crystal, space group, functional, remark, top zone-centre optical mode [cm-1]
Zn4Ga5Al2, C2/m, PET-OMat-S (machine-learned potential), without LO-TO splitting, 250
Ti3TaW4 intermetallic, "Cmm2, orthorhombic", DFT-PBEsol, without LO-TO splitting, 245
HfZrMo intermetallic, "I4mm, tetragonal", DFT-PBEsol, without LO-TO splitting, 187
Ta3Pd, Cmmm, DFT-PBEsol, without LO-TO splitting, 185